Computed values

Crystal & Symmetry & System & measured & Method & Remark & Result \\
\hline
Na6Cd2O2(O2)3 & R3m & (0001) surface & - & r²SCAN+rVV10 & may be polar & surface energy per unit area 0.80 J m⁻² \\
BaSr$_5$As$_3$ & P$\bar{1}$ & - & - & r2SCAN & - & largest atomic magnetic moment 0.10 μ_B; Fermi-level spin polarization magnitude 0.00 % \\
MgScZrN$_3$ & R3m & - & - & AFQMC on cohesion (against r²SCAN) & - & change in cohesive energy on going from DFT to auxiliary-field QMC 0.04 eV atom⁻¹ \\
SrC2 & Cmcm & - & SrC2 (I4/mmm): density = 3.285 g/cm³ (X-ray) & r2SCAN & - & mass density 4.10 g/cm3; cohesive energy 5.66 eV atom⁻¹; Fermi-level density of states 0.123 per eV per atom \\